Computed values

Q: What does r2SCAN meta-GGA give for tetragonal Ga₂Ni₃V (P4/mmm)?
A: The interband contribution to ε2 at 3 eV is 13 and the interband contribution to ε2 at 5 eV is 9.7.

Q: What does r2SCAN meta-GGA give for orthorhombic Ir₂BaSi₂ (Fddd)?
A: The interband contribution to ε2 at 0.5 eV is 49, the interband contribution to ε2 at 0.75 eV is 36, the interband contribution to ε2 at 1 eV is 19, the interband contribution to ε2 at 1.25 eV is 15, the interband contribution to ε2 at 1.5 eV is 12 and the interband contribution to ε2 at 2 eV is 7.6.